First-principles data

r2SCAN gives Mg<sub>2</sub>Si<sub>2</sub>AsP<sub>3</sub> in C2 a density ρ of 2.64 g/cm^3, an E<sub>compound</sub> − E<sub>competing</sub> phases of 3 meV per atom and an energy of cohesion of 3.72 eV per atom.
Measurements on LiBeP (P4/nmm) find a density of 1.98 g/cm³ (anti-PbFCl type). r2SCAN predicts that LiBeP in P4/nmm has a density ρ of 1.99 g/cm^3, an E<sub>compound</sub> − E<sub>competing</sub> phases of -127 meV per atom and an energy of cohesion of 3.59 eV per atom.